DFT results

Sb substituting for Te (next to 3 Re) in TaRe3S4Te4 [R3m] (1 in 16) was studied in r2SCAN meta-GGA, where its lattice parameter a equals 7.138 angstrom, its c lattice constant equals 18.27 angstrom, its average distance from the dopant site to its 3 nearest neighbors equals 2.768 angstrom and its per-atom volume change ΔV/V$_0$ equals 0.229 %.